Simulation summary

Compound; Space group; Case; Functional; Highest phonon energy ħω_max [meV]
CaZnSn intermetallic; P6_3mc, No. 186; -; PBEsol + spin-orbit coupling; 28
B2CPt2Y; I4/mmm, No. 139; -; r2SCAN; 170
Sc3PtGa5 intermetallic; P-62m, No. 189; -; r2SCAN; 31
Mg4IrCu; I422; -; PBEsol + spin-orbit coupling; 41
chalcopyrite AgAlSe2; I-42d; electrons; PBEsol on HSE06 bands; 48
LaPdTl; P-62m; -; PBEsol + spin-orbit coupling; 19
SmPdZn intermetallic; P-62m, No. 189; -; r2SCAN; 21
LaRh3B2; P6/mmm; -; r2SCAN; 76
LaY2Cu2Al7; R-3m; -; r2SCAN; 50
ferroelectric LiO3Ta; -; p-type conduction; PBEsol on HSE06 bands + spin-orbit coupling; 111
YSc4Pd5 intermetallic; P4/mmm, No. 123; -; r2SCAN; 34
YGaI (yttrium gallium iodide); P-3m1, No. 164; -; PBEsol + spin-orbit coupling; 32
Ca2In; Pnma; -; r2SCAN; 24
LaB6 (lanthanum boride); Pm-3m, No. 221; -; r2SCAN; 160
YNiB4 (yttrium nickel boride); I4/mmm, No. 139; -; r2SCAN; 140
YbCuAl intermetallic; P-62m, No. 189; -; r2SCAN; 39
Rh4AlSi3 (rhodium aluminum silicide); R3, No. 146; -; r2SCAN; 50
CNZr2; P4/mmm, No. 123; -; r2SCAN; 82
Ca2RhAgN (calcium rhodium silver nitride); P4/mmm, No. 123; -; r2SCAN; 100
TiB; Pnma; -; r2SCAN; 96
LaNiZnSn2 intermetallic; P4/nmm, No. 129; -; r2SCAN; 30
GeSiTi; C2/c, No. 15; -; r2SCAN; 47
Y3HfN4; Cmmm; -; PBEsol + spin-orbit coupling; 73
CsCl-type RhY; -; -; r2SCAN; 27
ordered Ta0.8Nb0.2; I4/m, No. 87; -; r2SCAN; 25
Sc4RhPd3; P4/mmm; -; r2SCAN; 36
CaIrSn2 intermetallic; Cmcm, No. 63; -; r2SCAN; 26
BaTl2 intermetallic; P6_3/mmc, No. 194; -; r2SCAN; 14
Y2Zn17; R-3m; -; r2SCAN; 34
Hf2TlC (hafnium thallium carbide); P6_3/mmc, No. 194; -; r2SCAN; 76
Mo2C; Pnnm; -; r2SCAN; 86
monoclinic C5Nb6; C2/m, No. 12; -; r2SCAN; 86